compound, symmetry, theory, result
HgZnO2, I-42d, r2SCAN, density of states at the Fermi energy including spin-orbit interaction 0.017 per eV per atom
ThAsSe, P4/nmm, r2SCAN, density of states at the Fermi energy including spin-orbit interaction 0.33 per eV per atom
Ag6Au12Sb, R-3, r2SCAN, density of states at the Fermi energy including spin-orbit interaction 0.29 per eV per atom
Mn2TiTe6, C2/m, r2SCAN+rVV10, density of states at the Fermi energy including spin-orbit interaction 0.43 per eV per atom
EuIrP, P213, r2SCAN, density of states at the Fermi energy including spin-orbit interaction 1.07 per eV per atom
YbCu2Si2, I4/mmm, r2SCAN, density of states at the Fermi energy including spin-orbit interaction 0.89 per eV per atom
L10 NiPt, P4/mmm, r2SCAN, density of states at the Fermi energy including spin-orbit interaction 1.00 per eV per atom; spin-orbit-corrected cohesive energy E_coh 4.98 eV/atom
Sc2HfN2, R-3m, r2SCAN, density of states at the Fermi energy including spin-orbit interaction 0.37 per eV per atom; spin-orbit-corrected cohesive energy E_coh 6.40 eV/atom
HfVP, Pnma, r2SCAN, density of states at the Fermi energy including spin-orbit interaction 0.41 per eV per atom; spin-orbit-corrected cohesive energy E_coh 5.85 eV/atom
HfNi4As2, P42/mnm, r2SCAN, density of states at the Fermi energy including spin-orbit interaction 0.84 per eV per atom
InSnTe, R-3m, r2SCAN+rVV10, density of states at the Fermi energy including spin-orbit interaction 0.002 per eV per atom
alpha-AuSe, C2/m, r2SCAN+rVV10, density of states at the Fermi energy including spin-orbit interaction 0.10 per eV per atom
Sc8Te3, C2/m, r2SCAN, density of states at the Fermi energy including spin-orbit interaction 0.69 per eV per atom
Sr3TiTaO7, Imm2, r2SCAN+U, density of states at the Fermi energy including spin-orbit interaction 0.11 per eV per atom
PtO2, Pa-3, r2SCAN, density of states at the Fermi energy including spin-orbit interaction 0.08 per eV per atom; spin-orbit-corrected cohesive energy E_coh 4.21 eV/atom
Hf2Al3C4, P63/mmc, r2SCAN, density of states at the Fermi energy including spin-orbit interaction 0.09 per eV per atom; spin-orbit-corrected cohesive energy E_coh 6.54 eV/atom
Cu2MgSnTe4, P-42m, r2SCAN+rVV10, density of states at the Fermi energy including spin-orbit interaction 0.06 per eV per atom
Cu2MgSnSe4, P-42m, r2SCAN, density of states at the Fermi energy including spin-orbit interaction 0.03 per eV per atom
Sc6SbS4, Cmcm, r2SCAN, density of states at the Fermi energy including spin-orbit interaction 0.65 per eV per atom
BiFePtO6, P-31c, r2SCAN+U, density of states at the Fermi energy including spin-orbit interaction 0.07 per eV per atom
Sc3SbTe3, I4132, r2SCAN+rVV10, density of states at the Fermi energy including spin-orbit interaction 0.08 per eV per atom